| crystal | case | method | remark | result |
|---|---|---|---|---|
| gas-phase reaction SiH3N(C(CH3)(NCH(CH3)2))(CH(CH3)2) → HiPr-amd + SiH2 | HiPr-amd: N,N'-diisopropylacetamidine | PBE0-D3(BJ) | - | modulus of the imaginary harmonic frequency of the transition structure 1360 cm-1; silicon-hydrogen distance in the activated complex (bond being broken) 1.74 Å; silicon-nitrogen distance in the activated complex (bond being broken) 2.759 Å; transition-state N–H distance for the bond being formed 1.335 Å |
| second transition state in the aqueous oxidation of the Si-H bond of Si(OSiH3)3-H (a cluster model of silicon's native oxide) by HO2⁻ | 3 further explicit waters, etchant at 1 mol/L, multistep oxidation; at this point: H-O forms, Si-H breaks, O-O breaks and H transfer | ωB97M-V/SMD//B3LYP-D4 | probably too high, as this functional overestimates saddles with a long O-O bond | Wiberg bond index of the Si–H bond to the leaving group 0.49; intrinsic atomic orbital partial charge on the central silicon atom 1.71 e; net atomic charge of the leaving H from IAO population analysis -0.17 e |
| solid Ca(C9H10BN6)2 (C9H10BN6 has SMILES c1cnn([BH-](n2cccn2)n2cccn2)c1) | molecular crystal, space group P21/c, 4 formula units per primitive cell, hypothetical packing copied from the Sr analogue | PBE0-D4//rev-vdW-DF2 | the same calculation in rev-vdW-DF2 missed its lab check on differences between like compounds | electronic sublimation energy (no vibrational corrections) 155.0 kJ mol⁻¹; enthalpy of sublimation at 298 K, estimated as the static sublimation energy minus 2RT 150.0 kJ mol⁻¹; static sublimation energy (D4 dispersion term only) 170.1 kJ mol⁻¹ |
| one Hf atom on free-standing monolayer InSe with one Se vacancy in the upper face | - | HSE06+rVV10 on r²SCAN+rVV10 geometries | the same calculation in r2SCAN+rVV10 missed its lab check; may not be converged; the atom pulls one of the sheet's from its place; the highest hop lies on one face, not in the crossing | energy at the penetration transition state, referenced to the free atom -3.92 eV; transition-state energy for passing through the sheet, relative to an adatom on the pristine sheet 0.61 eV |
| single Ir adatom at a B-type step on Ir(111) with Sb in every other edge site | - | r²SCAN+rVV10 | the adatom is metastable, as it's lower once it enters or rearranges the surface; the added element's arrangement is assumed | adsorption energy difference between the foot of the step and the terrace (step minus terrace, negative if the step is favored) -0.955 eV |
| α-alumina | tantalum atom occupying an aluminum lattice site (Ta_Al), q = +2, defect density 1×10²⁰ cm⁻³, without phonon-carrier scattering, orientational average | HSE06 (partly with r²SCAN force constants) + T-matrix and Boltzmann transport | the same calculation in r2SCAN missed its lab check on dopants that give free carriers; may not be converged in the phonon mesh | lattice thermal conductivity at 300 K with defect scattering from the mass difference only 26.7 W/(m·K) |
| splitting of adsorbed C2 into 2 adsorbed carbon atoms on the (111) face of NiSi terminated by nickel and silicon | - | harmonic transition-state theory on optB88-vdW//rev-vdW-DF2 | the same calculation in rev-vdW-DF2 missed its lab check on barriers | 200 °C forward rate constant, log10(k/s⁻¹) -6.8; 300 °C forward rate constant, log10(k/s⁻¹) -3.3; 400 °C forward rate constant, log10(k/s⁻¹) -0.8 |
| Ti-doped polar orthorhombic ZrO₂ (Pca2₁) with Ti on 6.25% of cation sites | (111) thin film, +2% epitaxial strain, one Zr₃₀Ti₂O₆₄ SQS supercell, lowest unconstrained path found for ferroelectric switching of 32 f.u. | r²SCAN+rVV10 | - | volume per cation at the transition state 34.22 Å3; calculated electronic band gap (at the transition state) 3.66 eV |